r2SCAN+rVV10 gives pristine rutile TiO2(110) after adsorption of 7.8 HBr/nm² (periodic surface cell, 1.15 nm² in area) (remark: a rebuilt layer, which a real surface needn't reach; from a provisional projection; sensitive to the slab's thickness) a mean ICOHP of the intact Ti–O back bonds before modification, for surface Ti bonded to 1 Br of the added atoms of -4.24 eV and a mean ICOHP of remaining titanium–oxygen back bonds after the modification at surface Ti attached to 1 added Br of -4.22 eV.
r2SCAN+rVV10 gives an initially clean TiO2-ended tetragonal SrTiO3(001) slab in which 5.0 O nm⁻² have each been replaced by 2 F (periodic surface cell, 1.21 nm² in area) (remark: a rebuilt layer, which a real surface needn't reach; from a provisional projection; the slab may be too thin) a mean ICOHP of the intact Ti–O back bonds before modification, for surface Ti bonded to 3 F of the added atoms of -4.95 eV and a mean ICOHP of remaining titanium–oxygen back bonds after the modification at surface Ti attached to 3 added F of -5.77 eV.
r2SCAN+rVV10 predicts that a rearranged form of bare monoclinic ZrO2(001), after adsorbing 11.2 HF per nm² (1.07 nm² cell) (remark: a rebuilt layer, which a real surface needn't reach; from a provisional projection) has a mean ICOHP of the intact Zr–O back bonds before modification, for surface Zr bonded to 2 F of the added atoms of -4.56 eV and a mean ICOHP of remaining zirconium–oxygen back bonds after the modification at surface Zr attached to 2 added F of -3.71 eV.